Computed values

1. amorphous SiO2 with 4.1 OH per nm², carrying the product of O-H* + Ru(dmpd)2 → O-Ru(dmpd)* + Hdmpd, reaction Ru(dmpd)* + H2 → RuH* + Hdmpd, 1.45 nm² cell, gas at 10 Pa: transition-state theory on ωB97M-V//r2SCAN+rVV10 (remark: not checked against measurements; one patch of a glass that a learned potential made; the precursor's own reaction is doubtful; the slab has a lower form) −kB d ln k_des/d(1/T) of the gaseous product at 250 °C 2.34 eV, log10 of the rate coefficient for desorption of the gaseous product in s⁻¹ at 250 °C -1.9